{"formula": "N on C's site with added H near the interface of nitrided SiO2 on the polar faces of 4H-SiC", "case": "1.4 Å into the 4H-SiC from interface 1, the Si face, (0001), of 4H-SiC against nitrided SiO2", "xc": "r2SCAN", "remark": "one site in one model; shallow levels aren't counted; its depth differs with its charge", "stable charge with the Fermi level at the VBM of 4H-SiC [e]": 2, "stable charge with the Fermi level at the CBM of 4H-SiC [e]": 0.00}